DFT results

Al_ads on Al-terminated D0_22-Al3V(101), bulk-terminated, minimum-surface-energy termination
functional: PBEsol + transition-state theory with r2SCAN vibrations
remark: the same calculation in r2SCAN missed its lab check on pure metals' adatoms; this ideal face wouldn't be stable in equilibrium
log10 of the single-defect diffusivity in the [010] direction in cm² s⁻¹ at 300 °C: -9.6

Te-substituted GaAs (F-43m, 3.7% Te occupancy on the As site, 8.1×10²⁰ cm⁻³), periodic dopants in the neutral charge state, lattice vectors of the r2SCAN-relaxed undoped host, spin-orbit effects omitted
functional: TASK on r2SCAN geometries
remark: not checked against measurements; the sampled k-points may miss some valleys
EF − EC: 0.655 eV